Calculated properties

r2SCAN molecular dynamics gives the recoil ejection of Mo from the surface of initially bare Mo(100), then modified (added F: 2.5 per nm²) (kick along the outward normal to the Mo atom, which has 9 Mo-Mo and 1 Mo-F bonds to the surface and lies 1.70 Å below the highest atom, 0.79 nm² cell at 0 K, one trajectory after a recoil of 7.291 eV) a surface-normal KE of Mo (t = 15.09 fs) of 5.61 eV, a surface-normal KE of Mo (t = 32.52 fs) of 3.76 eV, a surface-normal KE of Mo (t = 51.47 fs) of 2.85 eV, a surface-normal KE of Mo (t = 71.09 fs) of 2.15 eV, a surface-normal KE of Mo (t = 100.51 fs) of 1.40 eV and a surface-normal KE of Mo (t = 133.2 fs) of 0.90 eV.